Within SCAN, ordered Sn0.1Si0.9 (Imm2) is found to have a computed E_gap of 0.4 eV.

Within N12-SX, CaMg2NP (P4/mmm) is found to have a computed E_gap of 1.0 eV.

Within HSE, Na2SiTeO6 (R3) is found to have a computed E_gap of 5.3 eV.

Within LAK, Sn4PbGeSi2 (Cm) is found to have a computed E_gap of 0.0 eV.

ordered InP0.5As0.5 (R3m) was studied in PBEsol+D3 (remark: doubtful: the gap is so narrow that the bands may be crossed or inverted), where its computed E_gap equals 0.1 eV.

Within GGA-PBEsol, Ba5SeS3Te (Cm) is found to have a computed E_gap of 1.7 eV.

Within r²SCAN, Y4As3N (Pm-3m) is found to have a computed E_gap of 0.0 eV.

MgAs2 (I4122) was studied in HSE, where its computed E_gap equals 1.5 eV.

Zn4Cd3Se7 (R3m) (+1% (0001) biaxial strain) was studied in r2SCAN+D4, where its computed E_gap equals 1.3 eV.

Within HSE, ordered Sn0.25Ge0.75S2 (P1) is found to have a computed E_gap of 3.2 eV.

SrSnF6 (P312) was studied in r2SCANh, where its computed E_gap equals 7.7 eV.

Within r2SCAN+SOC, Fr2SbIBr4 (I4mm) is found to have a computed E_gap of 2.6 eV.